- an extra La atom in amorphous MgAl2O4, charge +3, mean over cells: DFT-r2SCAN (remark: a learned potential made the glass) Q_Bader(La) at the initial minimum of the migration path 2.21 e, total magnetisation at the starting point of the migration path 0.0 μ_B, d_min(La–X), X = any atom, migration initial state 2.41 angstrom, strain energy of the amorphous host at the initial state of the hop 4.50 eV